DFT results

When luzonite Ga3AlAs4 [P-43m] (at 4 GPa) is calculated with HSE06, the calculated band gap is 2.0 eV. When Ga0.75Al0.25As (alloy, F-43m) is measured, the band gap is 1.81 eV (film, 300 K, direct, reflectivity).

We ran HSE06 on C [Fd-3m] (+1.5% biaxial strain in the (111) plane, other dimensions held) and found that its calculated band gap is 5.3 eV. As measured, unstrained C (diamond, Fd-3m) has a band gap of 5.5 eV (298 K).